First-principles data

With PBEsol, we obtain for a 3-atom Mo cluster on bare GaN(10-10) (lowest form found, unreacted with the surface) (remark: the same calculation in r2SCAN+rVV10 missed its lab check; rests on an intact structure that is metastable against reacting with the surface) a cluster binding energy per atom vs. separated adatoms on the surface (positive = bound) of 1.30 eV, an E_(N−1) + E_1 − E_N (adsorbed clusters and isolated adatom) of 1.48 eV, an energy per metal atom referenced to the bulk phase of the metal of 2.48 eV and an average binding energy per atom of the supported cluster, free-atom reference (positive = bound) of 4.64 eV.
With ωB97M-V//ωB97X-D3(BJ), we obtain for gaseous AlH(OH)2 (name: hydridodihydroxoaluminium) (remark: a structure keeps a stray imaginary mode) an E(cation, optimized) − E(cation, neutral geometry) of -0.87 eV.
Calculations on triisobutylaluminium adsorbed on bare Ru(0001) slab (1.57 nm² cell) with optB88-vdW//r2SCAN+rVV10 (remark: not checked against measurements) yield a non-dissociative adsorption energy (negative if bound) of -2.61 eV.
With RPBE//r2SCAN+rVV10, we obtain for the initially clean (110) surface of RuO2 after 0.9 O per nm² have each been replaced by 2 Cl (1.18 nm² cell) (remark: its electronic state is in doubt) a φ of 5.80 eV and a Δφ vs. the unmodified surface of 0.44 eV.
Calculations on a Ga atom (bonded to 4 O at 1.80 to 1.87 Å) in amorphous InGaZnO4 quenched at 3 K/ps (defect-free, quenched sample 5) with r²SCAN (remark: such values missed their lab check; a learned potential made the glass) yield a ⁷¹Ga QCC (C_Q) of 17.5 MHz and an asymmetry parameter η of the electric field gradient tensor of 0.56.
Calculations on CH3CH2C(ads) → CH3CHC(ads) + H(ads) on the Ir(211) surface with r2SCAN+rVV10//rev-vdW-DF2 (remark: the same calculation in rev-vdW-DF2 missed its lab check) yield a transition-state energy relative to the adsorbed reactant of 0.38 eV.
Calculations on a metal with a share of the trapped electrons at an O vacancy holding one H (charge -1; with two electrons trapped on metals) in amorphous In-Ga-Zn oxide (In:Ga:Zn = 2:1:2) with r2SCAN ΔSCF (remark: not checked against measurements; a learned potential made the glass; most sites may ionize in a larger cell; some sites aren't minima in HSE06; some sites include a lasting rearrangement of the glass; most sites are probably less stable than at charge +1) yield a 1σ scatter in ΔE_B(Ga 2p) over 5 sites where the atom is Ga of 0.11 eV.
Calculations on an In atom (bonded to 5 O; 2.88 Å from the defect) at interstitial H (charge +1; as a hydroxyl; nearest metals Zn at 2.6 Å, In at 2.7 Å, In at 2.7 Å, In at 2.9 Å and Zn at 2.9 Å) in amorphous phase of In-Ga-Zn-O with 5:1:6 cation stoichiometry with LAK on r2SCAN geometries (remark: such values missed their lab check, which had only other elements; a learned potential made the glass) yield a nuclear quadrupole interaction constant C_Q(¹¹⁵In) of -217 MHz.
Calculations on solid Ta(C5H15N2Si)2(C6F5N)Cl (C5H15N2Si has SMILES CN(C)[N-][Si](C)(C)C, C6F5N has SMILES [N-2]c1c(F)c(F)c(F)c(F)c1F) (molecular crystal, space group P21/c, 4 formula units per primitive cell) with r2SCAN+rVV10//rev-vdW-DF2 (remark: the same calculation in rev-vdW-DF2 missed its lab check on differences between like compounds) yield a static energy of sublimation ΔE_sub, phonons and molecular vibrations excluded of 156.9 kJ mol⁻¹ and a sublimation enthalpy at 298 K, estimated as the static lattice energy magnitude minus 2RT of 152.0 kJ mol⁻¹.
Calculations on the gas-phase dissociative electron attachment e⁻ + GaMeCl2 → GaMeCl⁻ + Cl with ωB97M-V//ωB97X-D3(BJ) (remark: not checked against measurements) yield a thermochemical threshold at 0 K of 2.47 eV.
Calculations on P substituting for Si paired with a H interstitial defect in β-Si3N4 (net spin 0 μB at charge 0 and 1 μB at charge -1) with HSE06 + one-dimensional multiphonon theory (remark: it has rearranged away from the named sites; one charge is never the lowest (negative U); other routes probably dominate; such values missed their lab check badly, and real capture can be far faster) yield a direct nonradiative multiphonon hole capture cross section at T = 300 K, initial charge state -1 of 1.3e-24 cm², a direct nonradiative multiphonon hole capture cross section at T = 450 K, initial charge state -1 of 1e-23 cm² and a hole capture coefficient C_p at 300 K by direct multiphonon capture, initial charge state -1 of 1.6e-17 cm³/s.
With r²SCAN, we obtain for the 21 Ga atoms in amorphous phase of In-Ga-Zn-O with 1:3:6 cation stoichiometry (defect-free, quenched sample 1) (remark: not checked against measurements; a learned potential made the glass) a σ of the initial-state Ga 1s CLS over atoms of 0.25 eV, an initial-state min(E_B) − ⟨E_B⟩ for Ga 1s of -0.49 eV and a largest positive deviation of the initial-state Ga 1s core-electron binding energy (CEBE) from its mean over the atoms of 0.51 eV.
Calculations on wurtzite-type AlN with gallium substituted on 66.7% of the cation sites (stress-free, one quasi-random Ga32Al16N48 cell) with r²SCAN (remark: the same calculation in r2SCAN+rVV10 missed its lab check) yield an ε_∞,⊥ of 4.92 and an ε_∞,∥ of 5.08.
With HSE06, we obtain for S substituting for F in rhombohedral YOF [No. 166] (with the pure elements as reservoirs) (remark: not checked against measurements) a midgap formation energy of 6.28 eV, a lowest-formation-energy charge state at midgap of -1 e, an E_form at the VBM (q = +1) of 4.64 eV and an E_form at the VBM (q = -1) of 9.59 eV.
Calculations on a twofold-coordinated N with a dangling bond (bonded to two Si) near Si3N4/Al0.25Ga0.75N interfaces on polar Al0.25Ga0.75N faces (5.2 Å into the amorphous Si3N4 from interface 1, the metal face, (0001), of Al0.25Ga0.75N against Si3N4, total charge 0, reaction: N• + H2 → N-H + H) with LC-ωPBE (remark: one path at one site in one model; not checked against measurements) yield a forward reaction barrier of 0.72 eV, a reverse barrier of 1.02 eV and an energy of the final state relative to the initial state of -0.30 eV.
Calculations on a short-circuited CoSi2(001)/Hf0.5Zr0.5O2(001)/CoSi2(001) capacitor with a ferroelectric Pca2_1 film and Si-terminated electrodes (8 cation planes thick, ordered alloy, fluorite-type CoSi2 strained to fit the film, abrupt single-domain model, polarization counted from cubic fluorite, with 1 O removed for each outermost cation at its top interface, polarized toward the top interface) with TASK on r2SCAN+rVV10 geometries (remark: not checked against measurements; the electrode is strained by up to 5.1%) yield an E_⊥ in the film (normal to the film plane, negative if opposing P) of -6.9 MV/cm.
Calculations on gaseous ZrCl4(SMe2)⁻ (doublet, anion of: tetrachloro(dimethyl sulfide)zirconium) with ωB97X-D3(BJ) yield a Hirshfeld charge on Zr of 0.29 e, a lowest Cl Hirshfeld atomic charge of -0.37 e, a maximum Cl partial atomic charge (Hirshfeld) of -0.32 e, a Hirshfeld charge on the dimethyl sulfide ligand of 0.06 e, a Hirshfeld spin density on Zr of 0.79 and a lowest Hirshfeld atomic spin density among the Cl atoms of 0.02.
With rev-vdW-DF2, we obtain for the reaction CH3CH(CH2)CH3* → CH3C(CH2)CH3* + H* on Al-terminated Al3Ta(110) (remark: this method missed its lab check) a transition-state energy relative to the adsorbed reactant of 0.95 eV.
With r²SCAN, we obtain for an O atom (bonded to 3 Zn; 3.28 Å from the defect) at interstitial H (charge -1; as H on metal; nearest metals Zn at 1.7 Å, Zn at 1.7 Å, Zn at 2.8 Å, Ga at 2.8 Å and Zn at 3.1 Å) in amorphous gallium zinc oxide with an atomic Ga:Zn ratio of 1:2 (remark: not checked against measurements; a learned potential made the glass; usually not the lowest form at this charge; without the cell's charged background, about 0.2 eV higher per unit of positive charge; with the core hole its sign may differ) an initial-state O 1s core-level binding energy shift relative to the O average in the defect-free film of -0.71 eV and an O 1s binding energy shift without final-state effects, relative to the same atom in the absence of the defect of -0.07 eV.
Calculations on a Zr vacancy defect in HfZrO4 [No. 7] (an ordered alloy, in its lowest form at each charge) with HSE06 (remark: not checked against measurements) yield a change in defect formation energy at -1.5% volumetric strain under hydrostatic deformation, charge state -4, Fermi level at the VBM of 202 meV, a change in defect formation energy at +1.5% volumetric strain under hydrostatic deformation, charge state -4, Fermi level at the VBM of -206 meV, a change in defect formation energy at -2% biaxial strain in the (001) plane for charge state -4, with the Fermi level at the VBM of 135 meV, a change in defect formation energy at +2% biaxial strain in the (001) plane for charge state -4, with the Fermi level at the VBM of -286 meV, a ΔE^f (q = -4, E_F = E_v, σ ∥ [100], ε = -1%) of -47 meV and a ΔE^f (q = -4, E_F = E_v, σ ∥ [100], ε = +1%) of 32 meV.
With B3LYP-D4/C-PCM, we obtain for HF attack on SiH3-Cl with Si–Cl cleavage in water (3 further explicit waters, etchant at 1 mol/L, associative path) (remark: this method missed its lab check; rough, as its top isn't a saddle) a Gibbs free energy increase at 25 °C between the two points that define the ωB97M-V barrier of 37.8 kJ mol⁻¹.
Calculations on W substituting for Zr in monoclinic ZrO2 (charge +2) with r²SCAN (remark: such values missed their lab check) yield an initial-state O 1s BE shift vs. pristine bulk (one atom at 1.9 Å from the defect center, lower-valued of 2 distinct environments there) of 1.22 eV, an initial-state O 1s core-level binding energy shift relative to the pristine crystal for an atom 1.9 Å from the defect center (higher value of 2 inequivalent site types at that distance) of 1.60 eV, an initial-state O 1s core-level binding energy shift relative to pristine bulk for an atom 2.0 Å from the defect center (3rd highest value among 3 inequivalent site types at that distance) of 0.91 eV, an initial-state ΔE_B(O 1s) w.r.t. perfect crystal (one atom at r = 2.0 Å from defect center, 2nd highest value of 3 site types at this r) of 1.03 eV, an initial-state ΔE_B(O 1s), defective minus perfect crystal, for a single atom 2.0 Å from the defect centre (highest signed value of 3 site types there) of 1.10 eV and an initial-state O 1s BE shift vs. pristine bulk (one atom at 2.2 Å from the defect center, lower-valued of 2 distinct environments there) of 0.51 eV.
With r2SCAN+rVV10, we obtain for tricarbonyl(2,3-dimethylbutadiene)ruthenium adsorbed on a full inhibitor layer of ethanol (bound by EtOH → C2H5O* + ½ H2; 6.7 per nm²) on bare TiN(100) (1.78 nm² cell) a shortest intermolecular H···H contact (molecule to inhibitor) of 2.15 Å, a Ru height of the precursor above the pristine layer's top heavy atom of 3.8 Å and a net Bader charge of the adsorbed molecule of -0.01 e.
With LC-ωPBE-D3(BJ)/SMD//B3LYP-D4 with no outer waters, we obtain for the aqueous conversion of [Ru(HO2)(H2O)5]³⁺ (octahedral, triplet, ligand bound by 1 O, protonated at O) to [Ru(HO2)(H2O)5]³⁺ (octahedral, singlet, ligand bound by 1 O, protonated at O) (ligand, in any protonation state: peroxide) (remark: not checked against measurements; a structure keeps a stray imaginary mode; a ligand is largely a radical, so the oxidation state is only formal) a ΔG°(25 °C) of 42.0 kJ mol⁻¹.
Calculations on splitting of CH3CCH* into CH3C* + CH* on the mixed aluminum/nickel-terminated NiAl(110) surface with optB88-vdW//rev-vdW-DF2 (remark: the same calculation in rev-vdW-DF2 missed its lab check) yield a transition-state energy relative to the adsorbed reactant of 1.56 eV and a transition-state energy relative to the gas-phase reactant of -0.38 eV.
With RPBE//r2SCAN+rVV10, we obtain for the etch step (*Ge)2GeCl2 + H(g) → (*Ge)GeHCl2 + *Ge• (H• breaking the Ge-Ge back bond; once the site has reacted with 1 Cl2) on Cl-terminated Ge(100)-(2×1), one Cl per dimer atom (1.28 nm² cell) (remark: not checked against measurements; includes the strain of a crowded layer; its electronic state is in doubt) an energy of reaction, separated reactants to product of -1.83 eV and a reaction energy from the separated reactants to the product, at the best site found of -1.99 eV.
Calculations on the aqueous cleavage of the Ga-O bond of [Ga(H2O)5-OH2]³⁺ by water (3 further explicit waters, in pure water, water exchange) with DLPNO-CCSD(T)/CBS//B3LYP-D4 plus ωB97M-V/SMD solvation (remark: this method missed its lab check; continuum solvation is poor at so high a charge) yield a Gibbs free energy of the reactant complex relative to the separated reactants at 25 °C of -37.6 kJ mol⁻¹, a Gibbs energy of activation Δ‡G from separated reactants (gallium–oxygen bond cleavage, T = 25 °C) of 11.6 kJ mol⁻¹ and a Gibbs free energy of the product complex relative to the separated reactants at 25 °C of -33.0 kJ mol⁻¹.
With r2SCAN+rVV10, we obtain for an unsupported 6-cation-layer Hf0.5Zr0.5O2 (-111) slab cleaved from the monoclinic P21/c phase (Hf and Zr in alternate planes, bare, doped with 2 Gd for Hf and 1 O vacancy per 44 Å² cell, dopants in the second cation layer) (remark: this method missed its lab check; includes a move of the O vacancy to the surface) a segregation energy E_seg relative to the centre of the film (negative if favourable) of -0.548 eV per Gd.
With r2SCAN+rVV10, we obtain for W single atom on free-standing 1L 1H-MoS2 with three S column vacancies about one ring (at the transition state for passing through) a normal distance to the central plane of the 2D layer of 0.00 Å, a Bader charge on the W atom of 0.11 e, a Hirshfeld moment on W of 0.33 μ_B, a total magnetization of 0 μ_B, a shortest W–Mo interatomic distance of 2.31 Å and a sheet deformation energy of 1.65 eV.
With transition-state theory on r2SCAN-D4//PBE0-D3(BJ), we obtain for the gas-phase reaction PH2(NEt2) → PH + HNEt2 (remark: not checked against measurements; the products need a change of spin) a log10 of the high-pressure-limit unimolecular rate constant k∞ in s⁻¹ at 200 °C of -8.9, a log10 of the high-pressure-limit unimolecular rate constant k∞ in s⁻¹ at 300 °C of -5.0 and a log10 of the high-pressure-limit unimolecular rate constant k∞ in s⁻¹ at 400 °C of -2.3.
Calculations on wurtzite-type AlN doped with zinc on 8.33% of the cation sites and oxygen on 8.33% of the anion sites (stress-free, one quasi-random Al44Zn4N44O4 cell, lowest unconstrained path found for polarization reversal in 48 formula units) with HSE06 on r2SCAN+rVV10 geometries (remark: not checked against measurements) yield a ferroelectric switching barrier of 85.4 meV per formula unit.
With r²SCAN, we obtain for an O atom (bonded to 1 In and 2 Ga; 2.72 Å from the defect) at an O vacancy holding two H (charge +2; as one H on metal and a hydroxyl; the missing O was bonded to 4 Ga; nearest metals Ga at 1.8 Å, Ga at 2.0 Å, Ga at 2.2 Å, Ga at 2.2 Å and Ga at 3.3 Å) in amorphous In-Ga oxide (In:Ga = 1:2) (remark: such values missed their lab check; a learned potential made the glass) an electric quadrupole coupling constant C_Q of the O-17 nucleus of 4.88 MHz and an asymmetry parameter η of the electric field gradient tensor of 0.59.